crystal  functional  remark  enthalpy of reaction at 298 K [kJ mol⁻¹]
gas-phase reaction of Ir(CH2CHCH2)(CO)2 with HI giving the oxidative-addition product IrH(CH2CHCH2)I(CO)2  PBE0-D3(BJ)//ωB97X-D3(BJ)  the same calculation in ωB97M-V missed its lab check on transition metals' reaction enthalpies; the path may end in a higher isomer of the product  -113.2
homogeneous gas-phase reaction of the V(N(CH3)2)4 precursor with SiH4 (silylated product V(N(CH3)2)3(SiH3), byproduct HN(CH3)2)  PBE0-D3(BJ)//ωB97X-D3(BJ)  not checked against measurements  71.4